Calculated properties

| formula | case | method | remark | vertical transition level relative to the valence band maximum of Al0.25Ga0.75N, q = -2 → -3 [eV] | structural relaxation energy after vertical charging, q = -2 to q = -3 [eV] | vertical transition level relative to the valence band maximum of Al0.25Ga0.75N, q = -3 → -2 [eV] | structural relaxation energy after vertical charging, q = -3 to q = -2 [eV] | 1D configuration coordinate offset ΔQ, charge states -2/-3 [amu^½ Å] |
|---|---|---|---|---|---|---|---|---|
| a Ga vacancy near the interface of Si3N4 on the polar faces of Al0.25Ga0.75N | 3.9 Å into the Al0.25Ga0.75N from interface 2, the N face, (000-1), of Al0.25Ga0.75N against Si3N4, at a site bonded to 4 N | HSE06 | one site in one model; the defect moves or rebonds away from this site; not converged with the cell's size; this method missed its lab check | 3.37 | 0.76 | 1.92 | 0.69 | 2.3 |